DFT results

## amorphous InGaZnO<sub>4</sub> with an O vacancy, mean over 4 sites with 2 In + 1 Zn around the O site
HSE06 results
remark: a learned potential made the glass; not checked against measurements
lowest single-hop barrier, charge +2, vacancy moving: 0.71 eV